Simulation summary

ωB97X-D3(BJ) gives the transition state of the gas-phase ligand exchange NbCl5 + Al(C2H5)3 → Nb(C2H5)Cl4 + Al(C2H5)2Cl (singlet path, step 2 of 2) a r_Nb–Cl (bond cleaved in the reaction) of 2.71 Å, a Mayer bond order (MBO) of the Nb–Cl bond cleaved during the reaction of 0.45, a r_Al–C (bond cleaved in the reaction) of 2.65 Å, a Mayer bond order (MBO) of the Al–C bond cleaved during the reaction of 0.09, a distance between the Nb and C atoms that become bonded in the reaction of 2.22 Å and a MBO(Nb–C) for the bond formed during the reaction of 0.96.

DD-PBE0 on HSE06 geometries predicts that the vacancy–vacancy complex (V_Ge–V_Ge) in α-germanium (at the measured lattice, charge -3, spin 1/2, about C1 symmetry, nucleus: Ge with 3 Ge at 2.48 to 2.50 Å, 3.34 Å from the atom with the most spin) (remark: probably depends on the cell's size; sensitive to the k-mesh) has a net spin within the atom's Voronoi cell of 0.029 electrons.

LC-ωPBE-D3(BJ)/SMD//B3LYP-D4 predicts that the aqueous cleavage of the Si-O bond of Si(OSi(OH)3)2F-OSi(OH)3 (a cluster model of SiO2) by acid hydrolysis with H3O⁺ (3 further explicit waters, etchant at 1 mol/L, associative path) (remark: this method missed its lab check; in ωB97M-V/SMD it lies below a neighboring minimum, so is no barrier from that side; probably too high, as the hydronium must stay beside the bond) has a TS2 free energy referenced to the free reactants (H-transfer step, T = 25 °C) of 89.7 kJ mol⁻¹ and a TS3 free energy vs. free reactants (H transfer with Si-O bond rupture, 25 °C) of 88.1 kJ mol⁻¹.

B2GP-PLYP-D3(BJ)//ωB97X-D3(BJ) predicts that the gas-phase dissociative electron attachment e⁻ + AlH2(NMe3) → AlH(NMe3)⁻ (as loosely held pieces) + H (remark: not checked against measurements) has a thermochemical reaction threshold ΔE(0 K) of 2.99 eV.